Calculated properties

cubic Y2O3 (Ia-3), Zn on Y's site, on the Y site with 6 O neighbours at a mean 2.28 Å, net spin 0 μB at charge -1 and 1 μB at charge -2 / HISS (remark: it has rearranged away from the named sites; one charge is never the lowest (negative U); one vibration describes it poorly; from an extrapolated curve; such values missed their lab check) / Huang Rhys factor (charge -2, from the geometry of charge -1): 66
low quartz (silicon(IV) oxide), C_Si-H_i, net spin moment: 0 μB for charge +1, 1 μB for charge 0, metastable defect configuration for charge +1 / HISS (remark: it has rearranged away from the named sites; one charge is never the lowest (negative U); one vibration describes it poorly; such values missed their lab check) / Huang Rhys factor (charge +1, from the geometry of charge 0): 41 / effective phonon energy (charge +1, along the +1/0 configuration coordinate): 67 meV / Huang Rhys factor (charge 0, from the geometry of charge +1): 28 / effective phonon energy (charge 0, along the +1/0 configuration coordinate): 72 meV / emission width at 0 K (electron capture at charge +1): 0.56 eV / emission width at 0 K (hole capture at charge 0): 0.86 eV
m-hafnium(IV) oxide, C_O-Sn_Hf, oxygen site having 3 hafnium neighbours, mean distance 2.08 Å, excess of spin-up over spin-down worth 1 μB at charge +1 and 2 μB at charge 0 / HISS (remark: one charge is never the lowest (negative U); the spin is unsure; one vibration describes it poorly; from an extrapolated curve; such values missed their lab check) / Huang Rhys factor (charge 0, from the geometry of charge +1): 120
C (Fd-3m), Al on C's site next to interstitial H, net spin 0 μB at charge 0 and 1 μB at charge -1 / r2SCAN (remark: the pair isn't bound at some charges; one vibration describes it poorly; such values missed their lab check) / Huang Rhys factor (charge 0, from the geometry of charge -1): 12 / effective phonon energy (charge 0, along the 0/-1 configuration coordinate): 132 meV / effective phonon energy (charge -1, along the 0/-1 configuration coordinate): 109 meV / emission width at 0 K (hole capture at charge -1): 0.19 eV
beta-gallium sesquioxide (C2/m), N_O-v_O, on O bonded to 3 Ga at 1.91 Å on average and O bonded to 4 Ga at 2.01 Å on average, magnetization 0 μB per cell at charge +1 and 1 μB per cell at charge 0, not the lowest-energy form at charge +1 / r2SCAN (remark: one charge is never the lowest (negative U); one vibration describes it poorly; such values missed their lab check) / Huang Rhys factor (charge +1, from the geometry of charge 0): 84 / effective phonon energy (charge +1, along the +1/0 configuration coordinate): 17 meV / effective phonon energy (charge 0, along the +1/0 configuration coordinate): 23 meV
wurtzite gallium mononitride (P63mc), Be_Ga-Ca_Ga, total spin moment of 0 μB in the 0 charge state and 1 μB in the -1 charge state / DD-r2SCAN (remark: one vibration describes it poorly; from an extrapolated curve; such values missed their lab check) / Huang Rhys factor (charge 0, from the geometry of charge -1): 26 / Huang Rhys factor (charge -1, from the geometry of charge 0): 64
zinc blende gallium monoarsenide, N_As-H_i, net spin moment: 1 μB for charge 0, 0 μB for charge -1, metastable defect configuration for charge 0 / DD-r2SCAN (remark: one vibration describes it poorly; from an extrapolated curve; such values missed their lab check) / Huang Rhys factor (charge 0, from the geometry of charge -1): 51
sinoite (disilicon dinitride oxide), F_O, total spin moment of 0 μB in the +1 charge state and 1 μB in the 0 charge state / HSE06 (remark: one charge is never the lowest (negative U); one vibration describes it poorly; from an extrapolated curve; such values missed their lab check) / Huang Rhys factor (charge 0, from the geometry of charge +1): 77